DFT results

Task: estimate the r2SCAN+rVV10//rev-vdW-DF2 result for the elementary step CH₂OH* + * → CH₂* + OH* on Mo(111) (remark: the same calculation in rev-vdW-DF2 missed its lab check).
Answer: activation energy from the adsorbed reactant 0.44 eV

Q: What does r2SCAN+rVV10//rev-vdW-DF2 give for CH₃C(CH)OH(ads) → CH₃C(C)OH(ads) + H(ads) on the Rh(111) surface (remark: the same calculation in rev-vdW-DF2 missed its lab check; the slab's lower magnetic state isn't used)?
A: The activation energy from the adsorbed reactant is 0.20 eV.

Q: What does r2SCAN+rVV10//rev-vdW-DF2 give for the elementary step AlCl₂F* → AlCl₂* + F* at the Al/Ir-terminated (110) surface of IrAl (remark: the same calculation in rev-vdW-DF2 missed its lab check; the saddle is mainly another motion than the bond's breaking)?
A: The activation energy from the adsorbed reactant is 1.18 eV and the ETS − E(gas-phase reactant) is -1.31 eV.

Q: What does RPBE//rev-vdW-DF2 give for the reaction Ti(N(CH3)2)2(NH2)Cl2* → Ti(N(CH3)2)2(NH2)Cl* + Cl* on N/Ti-terminated TiN(100)?
A: The activation energy from the adsorbed reactant is 0.48 eV.

Task: estimate the rev-vdW-DF2 result for the CHOH* → CH* + OH* step on the Ni/Si-terminated NiSi(010) slab (bulk axes ordered b < a < c) (remark: this method missed its lab check).
Answer: activation energy from the adsorbed reactant 0.30 eV

Q: What does r2SCAN+rVV10//rev-vdW-DF2 give for CH₃O(ads) → CH₃(ads) + O(ads) on the Ru(101̄1) surface (remark: the same calculation in rev-vdW-DF2 missed its lab check)?
A: The activation energy from the adsorbed reactant is 1.39 eV.

Task: estimate the optB88-vdW//rev-vdW-DF2 result for the reaction Ir(hfac)* → Ir(CF3C(O)CC(CF3)O)* + H* on Ir(111) (hfac: hexafluoroacetylacetonate) (remark: the same calculation in rev-vdW-DF2 missed its lab check).
Answer: activation energy from the adsorbed reactant 1.40 eV

Q: What does optB88-vdW//rev-vdW-DF2 give for the CH₂C* → CH₂* + C* step on silicon-terminated C54-TiSi₂(111) (remark: the same calculation in rev-vdW-DF2 missed its lab check)?
A: The activation energy from the adsorbed reactant is 1.26 eV.